1. diamond cubic elemental silicon, pair made of an In substitutional and a Sb substitutional, charge 0, atom: Sb with 3 Si at 2.53 Å and 1 In at 2.74 Å, part of the defect: PBEsol ΔSCF on r²SCAN geometries (remark: such values missed their lab check, which had only other elements; one k-point can split like atoms by about 0.3 eV) Sb 3d BE shift referenced to the antimony-on-silicon defect with charge +1 -0.67 eV